Calculated properties

Formula; Symmetry; Case; Theory; Remark; Result
cubic ZnTe; F-43m; interstitial Na at the perfect screw dislocation, 1/2⟨110⟩ Burgers vector, ⟨110⟩ line direction, most stable core configuration found, defect spacing 17.3 Å along the line; r2SCAN; -; "Na nearest-neighbour distance at the dislocation core (q = +1) 2.93 Å; Loewdin partial charge of the sodium atom at the dislocation core, for overall defect charge +1 0.58 e; distance r from the core center, most stable site, charge state +1 4.9 Å; excess Voronoi cell volume in the defect-free core at its preferred segregation site (charge state +1) -0.1 %"
additional sodium atom in the amorphous GeSe matrix; -; charge +1 e, most stable site in each amorphous cell, cell-averaged; r2SCAN; "this method missed its lab check; a learned potential made the glass"; nearest-neighbor distance of Na 2.86 Å
GaN; P63mc; interstitial Na at the threading screw (c-type) dislocation, Burgers vector [0001], line along [0001], lowest core structure found, one defect per 10.4 Å of line; r2SCAN; -; "nearest-neighbour distance of Na in the bulk, charge state +1 2.13 Å; Löwdin atomic charge on Na in the bulk (q = +1) 0.87 e"